When Zn5Pt4Pd in No. 123 is calculated with DFT (r2SCAN), the interband ε2 (0.5 eV) is 18, the interband ε2 (0.75 eV) is 14, the interband ε2 (1 eV) is 15, the interband ε2 (1.25 eV) is 12, the interband ε2 (1.5 eV) is 13 and the interband ε2 (2 eV) is 13.
We ran DFT (r2SCAN) on IrNi4Co4 in No. 139 and found that its interband ε2 (3 eV) is 15 and its interband ε2 (5 eV) is 4.7.